Simulation summary

HSE06 ΔSCF on r²SCAN+rVV10 geometries run on (0001) face of wurtzite-structure ZnO after hydroxylation, carrying 5.6 OH bridges per nm², C atom (in CH3In; bonded to 3 H and In) of the adsorbed product of the step O-H* + O-InMe2* → (O)2InMe* + CH4 (earlier: InMe3 binds at O-H and loses Me as CH4), coverage 0.92 per nm² (remark: its lab check passed, but had no case like this; the slab has an unscreened polarization field; the slab's own field lowers the top's lines by roughly 0.2 eV against the substrate's; the product may have lower forms) finished: binding energy Eb of the carbon 1s level with respect to the vacuum level of the surface without adsorbates (calibrated to one measured line) = 287.78 eV
PBEsol ΔSCF on r²SCAN+rVV10 geometries run on hydroxyl-terminated α-Al2O3(0001) at a bridging OH coverage of 15.3 nm⁻², C atom (in C12H29N3Ta; bonded to 3 H and C; one of 7 alike) of the adsorbed product of the step O-H* + Ta(NtBu)(NEt2)3 → O-Ta(NtBu)(NEt2)2* + HNEt2, coverage 0.73 per nm² (remark: its lab check passed, but had no case like this; the product may have lower forms) finished: binding energy Eb of the carbon 1s level with respect to the vacuum level of the surface without adsorbates (calibrated to one measured line) = 288.73 eV
HSE06 ΔSCF on r²SCAN+rVV10 geometries run on fluorinated m-HfO2(-111) at a coverage of 18.3 F atoms nm⁻², C atom (bonded to 3 F and C) of intact adsorbed CF3COOH, coverage 0.76 per nm² (remark: its lab check passed, but had no case like this; the surface is metastable, as it has a lower form; a bond of the surface opens) finished: binding energy Eb of the carbon 1s level with respect to the vacuum level of the surface without adsorbates (calibrated to one measured line) = 299.33 eV
r²SCAN ΔSCF on r²SCAN+rVV10 geometries run on bare Cu(100), C atom (in C6H5CoO; bonded to O and Co, and to 2 Cu of the surface) of the adsorbed product of the step CoCp(CO)2 → Co(C5H5)(CO)* + CO*, coverage 0.99 per nm² (remark: its lab check passed, but had no case like this; the product may have lower forms) finished: C 1s core-level binding energy relative to EF (calibrated against one experimental peak) = 285.59 eV
r²SCAN ΔSCF on r²SCAN+rVV10 geometries run on AlN(0001) with three OH and one H2O per four outermost Al atoms, one on each, C atom (in C8H26HfN4; bonded to 3 H and N; one of 8 alike) of reacted Hf(NMe2)4 (turned into C8H26HfN4 (with H2 from the slab, on O)), coverage 1.00 per nm² (remark: its lab check passed, but had no case like this; the slab has an unscreened polarization field; the surface is metastable, as it has a lower form; the slab's own field lowers the top's lines by roughly 0.55 eV against the substrate's; other products may be lower) finished: binding energy Eb of the carbon 1s level with respect to the vacuum level of the surface without adsorbates (calibrated to one measured line) = 291.55 eV
r²SCAN ΔSCF on r²SCAN+rVV10 geometries run on pristine W(110), C atom (in C5H7O2; bonded to H and 2 C, and to W of the surface) of the adsorbed product of the step Cu(acac)2 → Cu(acac)* + acac*, coverage 0.88 per nm² (remark: its lab check passed, but had no case like this; the product may have lower forms) finished: C 1s core-level binding energy relative to EF (calibrated against one experimental peak) = 284.16 eV
RPBE ΔSCF on r²SCAN+rVV10 geometries run on pristine Pd(111), C atom (in C2H5; bonded to 2 H and C, and to Pd of the surface) of the adsorbed product of the step ZnEt2 → ZnEt* + Et*, coverage 0.95 per nm² (remark: its lab check passed, but had no case like this; the product may have lower forms) finished: C 1s core-level binding energy relative to EF (calibrated against one experimental peak) = 283.18 eV
HSE06 ΔSCF on r²SCAN+rVV10 geometries run on β-Si3N4(0001) (6.0 NH2/nm², 6.0 NH/nm²), C atom (in C5CrO5; bonded to O and Cr; one of 5 alike) of the adsorbed product of the step Cr(CO)6 → Cr(CO)5* + CO, coverage 0.67 per nm² (remark: its lab check passed, but had no case like this; the product may have lower forms; less sure, as electrons probably drifted into a level that the hole pulls down) finished: binding energy Eb of the carbon 1s level with respect to the vacuum level of the surface without adsorbates (calibrated to one measured line) = 291.25 eV